At the PW91 level, triclinic HfZrBr2Cl6 in No. 1 (remark: doubtful: it includes the strain energy of another functional's geometry) shows a HfZrCl8–HfZrBr8 mixing energy (P2 endmembers as reference) of -0.311 meV/atom.